{"formula": "wurtzite GaN", "sg": "P63mc", "case": "at 5 GPa", "xc": "DFT-PBE", "change in volume [%]": -2.722}